First-principles data

chalcopyrite CuBS₂, N substituting for S
functional: r2SCAN with HSE06 band edges
remark: further charges may be stable
unpaired-electron count n_unp at a net charge of 0: 1
unpaired-electron count n_unp at a net charge of -1: 0.00

BaHfSi₃O₉ (P6̄c2), La substituting for Ba
functional: r2SCAN with HSE06 band edges
unpaired-electron count n_unp at a net charge of +1: 0.00
unpaired-electron count n_unp at a net charge of 0: 1

GeIrSe (P2₁), I substituting for Se, site 2a at 0.15 0.75 0.62
functional: r2SCAN with HSE06 band edges
remark: further charges may be stable
unpaired-electron count n_unp at a net charge of +1: 0.00
unpaired-electron count n_unp at a net charge of 0: 1

MgZnO₂ (R3̄m), Li substituting for Mg
functional: r2SCAN with HSE06 band edges
remark: further charges may be stable
unpaired-electron count n_unp at a net charge of 0: 1
unpaired-electron count n_unp at a net charge of -1: 0.00

WZ InP, Zr substituting for In
functional: r2SCAN+rVV10 with HSE06 band edges
remark: further charges may be stable
unpaired-electron count n_unp at a net charge of +1: 0.00
unpaired-electron count n_unp at a net charge of 0: 1

matlockite-type SrClF, S substituting for F
functional: r2SCAN with HSE06 band edges
unpaired-electron count n_unp at a net charge of +3: 0.00
unpaired-electron count n_unp at a net charge of +2: 1
unpaired-electron count n_unp at a net charge of +1: 0.00
unpaired-electron count n_unp at a net charge of 0: 1
unpaired-electron count n_unp at a net charge of -1: 0.00

Ca₃In₂Si₃O₁₂ (Ia3̄d), Mg substituting for In
functional: r2SCAN with HSE06 band edges
remark: further charges may be stable
unpaired-electron count n_unp at a net charge of 0: 1
unpaired-electron count n_unp at a net charge of -1: 0.00

Ba₃Ti₂O₇ (Fmm2), Ba-site vacancy, site 8c at 0 0.18 0.0
functional: r2SCAN with HSE06 band edges
remark: further charges may be stable
unpaired-electron count n_unp at a net charge of 0: 0.00
unpaired-electron count n_unp at a net charge of -1: 1
unpaired-electron count n_unp at a net charge of -2: 0.00

NbS4 (C2/c), P on S's site, site 8f at 0.25 0.44 0.56
functional: r2SCAN+rVV10 with HSE06 band edges
unpaired-electron count n_unp at a net charge of 0: 1
unpaired-electron count n_unp at a net charge of -1: 0.00

Ca3(PO4)2 (R-3m), Y on Ca's site, site 3a at 0 0 0
functional: r2SCAN with HSE06 band edges
remark: further charges may be stable
unpaired-electron count n_unp at a net charge of +1: 0.00
unpaired-electron count n_unp at a net charge of 0: 1

Ba₂YTaO₆ (I4/m), La substituting for Ba
functional: r2SCAN with HSE06 band edges
remark: further charges may be stable
unpaired-electron count n_unp at a net charge of +1: 0.00
unpaired-electron count n_unp at a net charge of 0: 1

MgF2 (Pbcn), Al on Mg's site
functional: r2SCAN with HSE06 band edges
remark: further charges may be stable
unpaired-electron count n_unp at a net charge of +1: 0.00
unpaired-electron count n_unp at a net charge of 0: 1

V₂O₅ (Pnma), Li interstitial
functional: r2SCAN+rVV10 with HSE06 band edges
remark: further charges may be stable
unpaired-electron count n_unp at a net charge of +1: 0.00
unpaired-electron count n_unp at a net charge of 0: 1

MgCd4Te5 (I-4m2), In on Cd's site, site 4e at 0 0 0.2
functional: r2SCAN+rVV10 with HSE06 band edges
remark: further charges may be stable
unpaired-electron count n_unp at a net charge of +1: 0.00
unpaired-electron count n_unp at a net charge of 0: 1

3C-SiC (F4̄3m), O substituting for C
functional: r2SCAN with HSE06 band edges
remark: further charges may be stable
unpaired-electron count n_unp at a net charge of +2: 0.00
unpaired-electron count n_unp at a net charge of +1: 1

high-pressure clinoenstatite (MgSiO₃) (C2/c), Al substituting for Si
functional: r2SCAN with HSE06 band edges
unpaired-electron count n_unp at a net charge of 0: 1
unpaired-electron count n_unp at a net charge of -1: 0.00

cubic Si₃N₄, Cr substituting for Si, site 8a at 0.12 0.12 0.12
functional: r2SCAN with HSE06 band edges
unpaired-electron count n_unp at a net charge of +2: 0.00
unpaired-electron count n_unp at a net charge of +1: 1
unpaired-electron count n_unp at a net charge of 0: 2
unpaired-electron count n_unp at a net charge of -1: 3
unpaired-electron count n_unp at a net charge of -2: 4

In2(CN2)3 (R-3c), Zn on In's site
functional: r2SCAN with HSE06 band edges
remark: further charges may be stable
unpaired-electron count n_unp at a net charge of 0: 1
unpaired-electron count n_unp at a net charge of -1: 0.00

KTbS2 (R-3m), P on S's site
functional: r2SCAN+rVV10 with HSE06 band edges
remark: further charges may be stable
unpaired-electron count n_unp at a net charge of +3: 0.00
unpaired-electron count n_unp at a net charge of +2: 1
unpaired-electron count n_unp at a net charge of 0: 1
unpaired-electron count n_unp at a net charge of -1: 0.00

2H-WSe₂, Rh substituting for W
functional: r2SCAN+rVV10 with HSE06 band edges
unpaired-electron count n_unp at a net charge of +1: 0.00
unpaired-electron count n_unp at a net charge of -1: 0.00
unpaired-electron count n_unp at a net charge of -2: 1

Mg₂HgZnS₄ (I4̄2m), Mn substituting for Mg
functional: r2SCAN with HSE06 band edges
remark: Its formation energy is below zero at every Fermi level, so either the crystal takes up this defect in bulk, or a competing phase that would limit it isn't listed
unpaired-electron count n_unp at a net charge of +2: 3
unpaired-electron count n_unp at a net charge of +1: 4
unpaired-electron count n_unp at a net charge of 0: 5

Li3NbO4 (I-43m), interstitial Li
functional: r2SCAN with HSE06 band edges
remark: further charges may be stable
unpaired-electron count n_unp at a net charge of +1: 0.00
unpaired-electron count n_unp at a net charge of 0: 1

Zn₄SeS₃ (P4̄3m), native S interstitial
functional: r2SCAN with HSE06 band edges
unpaired-electron count n_unp at a net charge of +1: 1
unpaired-electron count n_unp at a net charge of 0: 0.00
unpaired-electron count n_unp at a net charge of -2: 0.00

LiNb₃O₈ (Cmcm), native Li interstitial
functional: r2SCAN with HSE06 band edges
remark: further charges may be stable
unpaired-electron count n_unp at a net charge of +1: 0.00
unpaired-electron count n_unp at a net charge of 0: 1

AgP₁₅ (P1̄), Si substituting for P, site 2i at 0.37 0.55 0.63
functional: r2SCAN+rVV10 with HSE06 band edges
unpaired-electron count n_unp at a net charge of 0: 1
unpaired-electron count n_unp at a net charge of -1: 0.00

AgVO₃·H₂O (Pnma), C substituting for O, site 4c at 0.12 0.25 0.95
functional: r2SCAN+rVV10 with HSE06 band edges
unpaired-electron count n_unp at a net charge of +2: 0.00
unpaired-electron count n_unp at a net charge of +1: 1
unpaired-electron count n_unp at a net charge of 0: 2
unpaired-electron count n_unp at a net charge of -1: 1
unpaired-electron count n_unp at a net charge of -2: 0.00

cubic HfV₂O₇ (Pa3̄), Al substituting for Hf
functional: r2SCAN with HSE06 band edges
remark: further charges may be stable
unpaired-electron count n_unp at a net charge of 0: 1
unpaired-electron count n_unp at a net charge of -1: 0.00

YScO₃ (P6₃cm), Cl substituting for O, site 6c at 0.36 0 0.44
functional: r2SCAN with HSE06 band edges
remark: further charges may be stable
unpaired-electron count n_unp at a net charge of +1: 0.00
unpaired-electron count n_unp at a net charge of 0: 1

LiTlHPO₃ (C2), Tl-site vacancy
functional: r2SCAN+rVV10 with HSE06 band edges
remark: further charges may be stable
unpaired-electron count n_unp at a net charge of -1: 0.00
unpaired-electron count n_unp at a net charge of -2: 1

Sm(IO₃)₃ (P2₁/c), Cl substituting for O, site 4e at 0.36 0.66 0.05
functional: r2SCAN with HSE06 band edges
unpaired-electron count n_unp at a net charge of +1: 0.00
unpaired-electron count n_unp at a net charge of 0: 1
unpaired-electron count n_unp at a net charge of -1: 0.00

Rb₃GePSe₇ (P1̄), As substituting for Se, site 2i at 0.04 0.93 0.69
functional: r2SCAN+rVV10 with HSE06 band edges
unpaired-electron count n_unp at a net charge of +1: 0.00
unpaired-electron count n_unp at a net charge of 0: 1
unpaired-electron count n_unp at a net charge of -1: 0.00

Ag₃BiO₃ (I4₁), Ag-on-Bi antisite, site 8b at 0.1 0.78 0.63
functional: r2SCAN with HSE06 band edges
remark: further charges may be stable
unpaired-electron count n_unp at a net charge of 0: 0.00
unpaired-electron count n_unp at a net charge of -1: 1
unpaired-electron count n_unp at a net charge of -2: 0.00